Calculated properties

With DFT (r2SCAN), we obtain for cubic La2O3 in Ia-3 a distance to the next valence band of 0.06 eV.